formula & symmetry & case & method & remark & principal ¹⁷O hyperfine value (smallest in size) [MHz] & principal ¹⁷O hyperfine value (middle in size) [MHz] & principal ¹⁷O hyperfine value (largest in size) [MHz] & core-polarization part of the isotropic ¹⁷O hyperfine coupling [MHz] \\
\hline
monoclinic HfO2 & P21/c & N on O's site next to Nb on Hf's site, charge -1, spin 1/2, on the O site with 4 Hf at a mean 2.20 Å, about C1 symmetry, nucleus: O with 3 Hf at 2.13 to 2.25 Å and 1 Nb at 2.17 Å, 2.17 Å from the atom with the most spin & HSE & - & 2.48 & 3.43 & -5.20 & 0.72 \\
MgO & - & Zr-for-Mg substitution ($\mathrm{Zr_{Mg}}$), charge 0, spin 1, about D4h symmetry, nucleus: O with 6 Mg at 2.10 to 2.11 Å, 3.64 Å from the atom with the most spin, mean of 8 alike & HSE & - & 0.00 & -0.06 & -0.78 & 0.04 \\
HfZrO$_4$ & Pc & Ta–Mg defect pair ($\mathrm{Ta_{Hf}}$–$\mathrm{Mg_{Hf}}$), polar orthorhombic phase, Hf and Zr in alternate (001) planes, charge 0, spin 1/2, about C1 symmetry, nucleus: O with 1 Hf at 2.06 Å and 2 Zr at 2.06 to 2.17 Å, 2.82 Å from the atom with the most spin & HSE & - & -1.30 & -1.42 & -12.6 & 2.86 \\
beta-Ga$_2$O$_3$ & C2/m & S–Fe defect pair ($\mathrm{S_{O}}$–$\mathrm{Fe_{Ga}}$), charge +2, spin 5/2, on the O site with 3 Ga at a mean 1.91 Å and the Ga site with 6 O at a mean 2.00 Å, about C1 symmetry, nucleus: O with 3 Ga at 1.89 to 2.07 Å and 1 Fe at 2.10 Å, 2.1 Å from the atom with the most spin & HSE & - & -6.54 & -7.18 & -13.7 & 1.89 \\
alpha-Al2O3 & R-3c & Zn on Al's site next to Zn on Al's site, charge 0, spin 1, about Ci symmetry, nucleus: O with 3 Al at 1.83 to 1.97 Å and 1 Zn at 2.10 Å, 2.61 Å from the atom with the most spin, mean of 2 alike & HSE & HSE06, which gave the structure, may spread the hole too far & 1.64 & 1.79 & -7.63 & 2.39 \\
baddeleyite (ZrO$_2$) & - & Mn-for-Zr substitution ($\mathrm{Mn_{Zr}}$), charge -1, spin 2, about C1 symmetry, nucleus: O with 1 Mn at 1.89 Å and 2 Zr at 2.06 to 2.15 Å, 1.89 Å from the atom with the most spin & HSE & - & -0.46 & -1.21 & 5.82 & -0.34 \\
rutile SnO2 & P42/mnm & Ag on Sn's site, charge 0, spin 1/2, about C2h symmetry, nucleus: O with 1 Ag at 2.03 Å and 2 Sn at 2.07 to 2.09 Å, 2.03 Å from the atom with the most spin, mean of 2 alike & HSE & - & -7.94 & -8.28 & -28.1 & 5.10 \\
quartz (SiO$_2$) & P3$_2$21 & Li–Ge defect pair ($\mathrm{Li_{i}}$–$\mathrm{Ge_{Si}}$), charge 0, spin 1/2, about C1 symmetry, nucleus: O with 1 Si at 1.60 Å and 1 Ge at 1.81 Å, 1.81 Å from the atom with the most spin & HSE & this charge is never the stable one & -94.0 & -94.9 & -178 & 21.5 \\